Simulation summary

At the PBE level, NiCo2Si6 (space group No. 139) (uniaxial [110] strain of +2%) shows a volume of 13.0 Å³/atom.